Calculated properties

Within SevenNet-0+D3(BJ) (machine-learned potential), Y4In2O9 (space group Cm) (remark: doubtful: the cell and its end members may not have kept one structure) is found to have an Y<sub>2</sub>O<sub>3</sub>–In<sub>2</sub>O<sub>3</sub> mixing energy (C2/m endmembers as reference) of 25.41 meV atom⁻¹. YIn<sub>5</sub>O<sub>9</sub> (space group Cm, monoclinic) was studied in SevenNet-0+D3(BJ) (machine-learned potential) (remark: doubtful: the cell and its end members may not have kept one structure), where its Y<sub>2</sub>O<sub>3</sub>–In<sub>2</sub>O<sub>3</sub> mixing energy (C2/m endmembers as reference) equals 1.453 meV atom⁻¹.